Simulation summary

## surface reaction SiH4_ads → SiH3_ads + H_ads on Rh(111) with 11.9 × 10¹⁴ cm⁻² of preadsorbed F, surface cell area 1.01 nm²
optB88-vdW//rev-vdW-DF2 results
remark: the same calculation in rev-vdW-DF2 missed its lab check on clean surfaces' barriers
energy of the transition state relative to the gas-phase reactant: -0.10 eV

## Al(CH3)3* → Al(CH3)2* + CH3* on Mo(321) precovered with 7.2 Cl atoms/nm², surface cell area 1.11 nm²
RPBE//rev-vdW-DF2 results
remark: the layer rearranges into a higher form than its reference, and a lower one may exist
energy of the transition state relative to the gas-phase reactant: 1.50 eV